Calculated properties

DFT (PBE) gives a neutral vacant magnesium site (Va$_{Mg}$) in MgSnAs$_{2}$ (space group No. 160) (28-atom cell) a density of electronic states g(E) within roughly 0.4 eV on either side of the Fermi level of 0.287 states/eV per atom. DFT (PBE) gives tin on the germanium site (Sn$_{Ge}$) in WGeSi (space group No. 107) (1 in 9) a density of electronic states g(E) within roughly 0.4 eV on either side of the Fermi level of 0.201 states/eV per atom.